In4NP2Sb (space group P3m1, #156) by SCAN -> density of states within about 0.2 eV of the Fermi level 0.102 states/eV per atom
strontium barium lead sulfide Sr2BaPbS4 (space group P2/m, #10) by r2SCAN meta-GGA -> density 4.674 g/cm³, mean distance to the nearest neighbour 3.033 Å, lattice constant a 7.482 Å, lattice constant b 4.331 Å, lattice constant c 7.530 Å, β of the conventional cell 109.4 °
hafnium molybdenum carbide Hf3MoC4 (space group Pmmm, #47) by DFT (PBEsol) -> lowest optical phonon at the zone centre (negative if imaginary) 113.9 cm⁻¹
CsKF2 (space group R-3m) by PBEsol+D3(BJ) -> formation energy -2.98 eV/atom
titanium niobium nitride Ti3NbN4 (space group I4/mmm, #139) by GFN1-xTB (tight binding) -> bulk modulus 247 GPa
mercury magnesium selenide Hg3MgSe4 (space group R3m, #160) by PET-OMat-S (machine-learned potential) (remark: without LO-TO splitting) -> highest zone-center phonon frequency 269 cm-1
B5N3P2 (space group Imm2) by PET-OMAD-S (machine-learned potential) -> bulk modulus 247 GPa
In4AlSb3P2 (space group Cm, #8) by PET-OMAD-S (machine-learned potential) -> volume 29.4 Å³/atom
magnesium hafnium oxide Mg2HfO4 (space group C2/m, #12) by r2SCAN meta-GGA -> volume 12.6 Å³/atom
intermetallic Ba5Ga (space group P4/mmm, #123) by r2SCAN meta-GGA -> formation energy -0.12 eV/atom
beryllium zinc cadmium sulfide BeZn2CdS4 (space group P-42m, #111) by r2SCAN meta-GGA -> formation energy -0.97 eV/atom
cadmium tin telluride CdSn4Te5 (space group I4/mmm, #139) by HSE06 hybrid DFT -> volume 31.3 Å³/atom
strontium platinum copper arsenide Sr2PtCuAs2 (space group P-6m2, #187) by r2SCAN meta-GGA -> resistivity times mean free path, ρλ (along c) 282.4 10⁻¹⁶ Ω m²
ZrVB4 (space group Immm), on the lattice of TaVB4 by r2SCAN meta-GGA -> electron-phonon coupling constant λ 0.267, electrons' mean free path at 300 K 12.87 nm
CaCo2Si2N (space group I4/mmm, #139) by MACE-MPA-0 (machine-learned potential) (remark: without LO-TO splitting) -> highest zone-center phonon frequency 716 cm-1
molybdenum iridium silicide Mo2IrSi3 (space group P4/mmm, #123), +3% biaxial strain in the (110) plane, other dimensions held by LDA (VWN) -> density of states within about 0.2 eV of the Fermi level 0.684 states/eV per atom
Bi4Se2S (space group R-3m), at 1.5 GPa by GFN1-xTB (tight binding) -> lowest optical phonon at the zone centre (negative if imaginary) 33.65 cm⁻¹
indium gallium gold oxide In2GaAuO6 (space group P-1, #2) by r2SCAN meta-GGA -> static dielectric constant 16.6
MnGa2S4 (space group I-4), -1.5% biaxial strain in the (001) plane by MGGAC -> net magnetic moment 0.71 μB/atom
intermetallic Co3Ag2Ru3 (space group P3m1, #156) by r2SCAN meta-GGA (remark: not the ground state) -> lowest optical phonon at the zone centre (negative if imaginary) 37.24 cm⁻¹
Sc6As2PSe3 (space group C2/m, #12) by HSE06 hybrid DFT -> density of states within about 0.4 eV of the Fermi level 0.324 states/eV per atom, shear modulus (Hill average) 63.44 GPa, Young's modulus (Hill average) 155.8 GPa, highest zone-centre vibration of the computed cell 318.0 cm⁻¹, energy of mixing from Sc2AsSe and Sc2PSe in the P4/mmm structure -1.372 meV/atom, Poisson's ratio (Hill average) 0.228
intermetallic Ti2PtPdGa2 (space group P-6m2, #187) by PET-MAD-S 1.6 (machine-learned potential) -> formation energy -0.79 eV/atom
tantalum zirconium vanadium nitride Ta2Zr2VN5 (space group P-6m2, #187) by DFT (PBEsol) -> elastic constant C33 766.4 GPa, elastic constant C44 159.9 GPa, Poisson's ratio (Hill average) 0.239, longitudinal speed of sound in a polycrystal 7.301 km/s, transverse speed of sound in a polycrystal 4.276 km/s, elastic Debye temperature 640.0 K
rubidium strontium antimonide RbSrSb (space group P4/nmm, #129), on the lattice of RbSrAs by rSCAN -> computed smallest direct gap 1.920 eV